hybrid DFT (HSE06) predicts that Mo3Se2Te4 (space group P3m1) has a calculated min. direct gap of 0.667 eV.